According to r²SCAN, BeGa2S4 in I-4 has an electron mass in the lightest direction of 0.40 mₑ, an electron mass in the heaviest direction of 1.13 mₑ, a density-of-states mass of the electrons of 0.56 mₑ, an electrons' distance to the next band at their edge of 0.13 eV, an electrons' least distance to the next band, among the states near their edge of 0.12 eV and a hole mass in the lightest direction of 0.77 mₑ.
At the r²SCAN level, La3YO6 in Pm shows an electron mass in the lightest direction of 1.32 mₑ, an electron mass in the heaviest direction of 2.16 mₑ, a density-of-states mass of the electrons of 2.52 mₑ, an electrons' distance to the next band at their edge of 0.46 eV, an electrons' least distance to the next band, among the states near their edge of 0.19 eV and a hole mass in the lightest direction of 1.24 mₑ.